Computed values

Q: What does DFT (r2SCAN) give for YCu2Zn2 (space group I4/mmm)?
A: The unscreened Drude plasma frequency ħω_p is 6.76 eV, the lowest bare plasma energy over all polarisations is 6.04 eV, the lowest-energy plasmon is 12.88 eV, the −Re(ε)/Im(ε) at a wavelength of 633 nm is 1.9, the opaque-surface solar absorptance α_sol is 23 % and the visible transmittance T_vis at a film thickness of 10 nm is 45 %.

Q: What does DFT (r2SCAN) give for Hf2FeNi (space group P4/mmm)?
A: The unscreened Drude plasma frequency ħω_p is 5.07 eV, the lowest bare plasma energy over all polarisations is 4.81 eV, the lowest-energy plasmon is 18.52 eV, the opaque-surface solar absorptance α_sol is 45 %, the visible transmittance T_vis at a film thickness of 10 nm is 28 % and the hyperbolic window width is 0.00 eV.

Task: estimate the DFT (r2SCAN) result for CaAg4In4 (space group I4/m).
Answer: unscreened Drude plasma frequency ħω_p 5.21 eV, lowest bare plasma energy over all polarisations 4.58 eV, lowest-energy plasmon 10.53 eV, −Re(ε)/Im(ε) at a wavelength of 633 nm 0.53, opaque-surface solar absorptance α_sol 27 % and visible transmittance T_vis at a film thickness of 10 nm 15 %

Task: estimate the DFT (r2SCAN) result for Y2PtAu3Ga4 (space group P-4m2).
Answer: unscreened Drude plasma frequency ħω_p 5.25 eV, lowest bare plasma energy over all polarisations 4.37 eV, lowest-energy plasmon 13.47 eV, −Re(ε)/Im(ε) at a wavelength of 633 nm 0.46, opaque-surface solar absorptance α_sol 36 % and visible transmittance T_vis at a film thickness of 10 nm 33 %

Q: What does DFT (r2SCAN) give for Ag7Au2 (space group P-31m)?
A: The unscreened Drude plasma frequency ħω_p is 8.15 eV, the lowest bare plasma energy over all polarisations is 7.73 eV, the −Re(ε)/Im(ε) at a wavelength of 633 nm is 9.3, the opaque-surface solar absorptance α_sol is 11 %, the visible transmittance T_vis at a film thickness of 10 nm is 61 % and the hyperbolic window width is 0.00 eV.

Q: What does DFT (r2SCAN) give for ScMnGa (space group Imma)?
A: The unscreened Drude plasma frequency ħω_p is 3.78 eV, the lowest bare plasma energy over all polarisations is 3.53 eV, the lowest-energy plasmon is 15.30 eV, the −Re(ε)/Im(ε) at a wavelength of 633 nm is 0.20, the opaque-surface solar absorptance α_sol is 45 % and the visible transmittance T_vis at a film thickness of 10 nm is 33 %.

Task: estimate the DFT (r2SCAN) result for Sc3CuGe3 (space group C2/m).
Answer: unscreened Drude plasma frequency ħω_p 2.07 eV, lowest bare plasma energy over all polarisations 1.73 eV, lowest-energy plasmon 15.98 eV, opaque-surface solar absorptance α_sol 49 %, visible transmittance T_vis at a film thickness of 10 nm 26 % and hyperbolic window width 0.00 eV

Q: What does DFT (r2SCAN) give for Zr2NbBi (space group P4/mmm)?
A: The unscreened Drude plasma frequency ħω_p is 4.03 eV, the lowest bare plasma energy over all polarisations is 3.74 eV, the lowest-energy plasmon is 12.19 eV, the opaque-surface solar absorptance α_sol is 44 %, the visible transmittance T_vis at a film thickness of 10 nm is 19 % and the hyperbolic window width is 0.00 eV.

Q: What does DFT (r2SCAN) give for Li9Al4 (space group C2/m)?
A: The unscreened Drude plasma frequency ħω_p is 4.18 eV, the lowest bare plasma energy over all polarisations is 3.46 eV, the lowest-energy plasmon is 11.62 eV, the opaque-surface solar absorptance α_sol is 44 %, the visible transmittance T_vis at a film thickness of 10 nm is 27 % and the hyperbolic window width is 0.00 eV.

Task: estimate the DFT (r2SCAN) result for Ca2Ag9Zn3 (space group C222).
Answer: unscreened Drude plasma frequency ħω_p 5.20 eV, lowest bare plasma energy over all polarisations 5.05 eV, lowest-energy plasmon 8.00 eV, −Re(ε)/Im(ε) at a wavelength of 633 nm 2.0, opaque-surface solar absorptance α_sol 21 % and visible transmittance T_vis at a film thickness of 10 nm 36 %

Task: estimate the r²SCAN+rVV10 result for AuInTe (space group P3m1).
Answer: unscreened Drude plasma frequency ħω_p 5.97 eV, lowest bare plasma energy over all polarisations 5.91 eV, lowest-energy plasmon 11.74 eV, −Re(ε)/Im(ε) at a wavelength of 633 nm 0.16, opaque-surface solar absorptance α_sol 35 % and visible transmittance T_vis at a film thickness of 10 nm 18 %

Q: What does DFT (r2SCAN) give for half-Heusler VFeSb?
A: The unscreened Drude plasma frequency ħω_p is 1.58 eV, the lowest-energy plasmon is 18.03 eV, the opaque-surface solar absorptance α_sol is 52 %, the visible transmittance T_vis at a film thickness of 10 nm is 24 % and the mean interband ε″ (800–2500 nm) is 26.

Q: What does DFT (r2SCAN) give for Nb2VB6 (space group P6/mmm)?
A: The unscreened Drude plasma frequency ħω_p is 6.69 eV, the lowest bare plasma energy over all polarisations is 6.14 eV, the lowest-energy plasmon is 23.63 eV, the −Re(ε)/Im(ε) at a wavelength of 633 nm is 0.82, the opaque-surface solar absorptance α_sol is 29 % and the visible transmittance T_vis at a film thickness of 10 nm is 28 %.

Task: estimate the DFT (r2SCAN) result for Ga2Sn3 (space group R-3c).
Answer: unscreened Drude plasma frequency ħω_p 6.53 eV, lowest bare plasma energy over all polarisations 6.33 eV, lowest-energy plasmon 13.40 eV, −Re(ε)/Im(ε) at a wavelength of 633 nm 1.3, opaque-surface solar absorptance α_sol 17 % and visible transmittance T_vis at a film thickness of 10 nm 10 %

Q: What does DFT (r2SCAN) give for Y2Mg (space group Cmcm)?
A: The unscreened Drude plasma frequency ħω_p is 2.64 eV, the lowest bare plasma energy over all polarisations is 2.45 eV, the lowest-energy plasmon is 11.45 eV, the −Re(ε)/Im(ε) at a wavelength of 633 nm is 0.05, the opaque-surface solar absorptance α_sol is 43 % and the visible transmittance T_vis at a film thickness of 10 nm is 25 %.

Q: What does DFT (r2SCAN) give for Y2CoIr3Si4 (space group P-4m2)?
A: The unscreened Drude plasma frequency ħω_p is 3.97 eV, the lowest bare plasma energy over all polarisations is 2.35 eV, the lowest-energy plasmon is 19.56 eV, the −Re(ε)/Im(ε) at a wavelength of 633 nm is 0.21, the opaque-surface solar absorptance α_sol is 42 % and the visible transmittance T_vis at a film thickness of 10 nm is 30 %.